First-principles data

| crystal | symmetry | case | functional | result |
|---|---|---|---|---|
| intermetallic SrZnGa | Imm2, orthorhombic | - | N12 | electronic density of states near the Fermi level (within about 0.2 eV) 0.496 states/eV per atom |
| intermetallic TiWCoCu | Pmmm, orthorhombic | - | HSE06 | electronic density of states near the Fermi level (within about 0.2 eV) 0.623 states/eV per atom; mean Fermi speed 4.672 10⁵ m/s; G_VRH 74.32 GPa; E_VRH 199.8 GPa; VRH Poisson's ratio 0.344; longitudinal wave speed cL in a polycrystal 5.286 km s⁻¹ |
| PdGeTe | Pmn21, orthorhombic | - | LDA | electronic density of states near the Fermi level (within about 0.2 eV) 0.379 states/eV per atom |
| LaZnGaAl2 | Imm2 | - | r²SCAN | electronic density of states near the Fermi level (within about 0.2 eV) 0.257 states/eV per atom; direction-averaged Drude plasma frequency 3.573 eV; directionally averaged resistivity–mean free path product 27.76 10⁻¹⁶ Ω m² |
| PbSi8C | R3m, rhombohedral | - | PBEsol | electronic density of states near the Fermi level (within about 0.2 eV) 0.208 states/eV per atom |
| Ca2AuGa3 | Cm | -2.4% uniaxial strain along [001] | r²SCAN | electronic density of states near the Fermi level (within about 0.2 eV) 0.343 states/eV per atom; energy relative to the unstrained structure 3.126 meV atom⁻¹; uniaxial stress (+ tensile, − compressive) -2.187 GPa |
| GeSiC | P3m1 | at 3 GPa | PBEsol | electronic density of states near the Fermi level (within about 0.2 eV) 0.217 states/eV per atom |
| intermetallic CaPt3ZnAl | P2/m, monoclinic | - | HSE06 | electronic density of states near the Fermi level (within about 0.2 eV) 0.307 states/eV per atom; G_VRH 53.50 GPa; E_VRH 141.3 GPa; VRH Poisson's ratio 0.320; longitudinal wave speed cL in a polycrystal 4.247 km s⁻¹; aggregate shear-wave velocity VS 2.183 km s⁻¹ |
| cesium indium bromide (CsInBr3) | Fm-3m, cubic | on the lattice of CsInCl3 | PBEsol | electronic density of states near the Fermi level (within about 0.2 eV) 0.187 states/eV per atom |
| trigonal BaSi2 | P-3m1 | - | PBEsol | electronic density of states near the Fermi level (within about 0.2 eV) 0.381 states/eV per atom; mean Fermi speed 5.747 10⁵ m/s; direction-averaged Drude plasma frequency 4.140 eV; ωp (basal plane) 4.427 eV; unscreened plasma frequency along c 3.495 eV; directionally averaged resistivity–mean free path product 19.97 10⁻¹⁶ Ω m² |
| intermetallic CdRhNiTl | F-43m, cubic | - | rMS-RPBEl | electronic density of states near the Fermi level (within about 0.2 eV) 0.653 states/eV per atom; mean Fermi speed 4.249 10⁵ m/s |
| H-phase Ti2AlN | - | - | LDA | electronic density of states near the Fermi level (within about 0.2 eV) 0.469 states/eV per atom |
| intermetallic W2Ru3Ag3 | Amm2, orthorhombic | on the lattice of W2Ru3Ir3 | r²SCAN | electronic density of states near the Fermi level (within about 0.2 eV) 0.587 states/eV per atom |
| intermetallic Ni3Cu | P4/mmm, tetragonal | - | PBEsol | electronic density of states near the Fermi level (within about 0.2 eV) 1.339 states/eV per atom; mean Fermi speed 2.277 10⁵ m/s; spin polarization near EF -72.33 %; largest local spin magnetic moment μ_spin 0.609 μ_B |
| Mg3AgCu2 | P-3m1 | - | r²SCAN | electronic density of states near the Fermi level (within about 0.2 eV) 0.292 states/eV per atom; direction-averaged Drude plasma frequency 8.552 eV; ωp (basal plane) 8.594 eV; unscreened plasma frequency along c 8.467 eV; directionally averaged resistivity–mean free path product 8.686 10⁻¹⁶ Ω m²; bulk resistivity × MFP, basal plane 8.605 10⁻¹⁶ Ω m² |
| iron copper nitride (FeCuN) | P4/nmm, tetragonal | at 12 GPa | r²SCAN | electronic density of states near the Fermi level (within about 0.2 eV) 0.508 states/eV per atom; spin polarization near EF -16.72 %; largest local spin magnetic moment μ_spin 3.010 μ_B |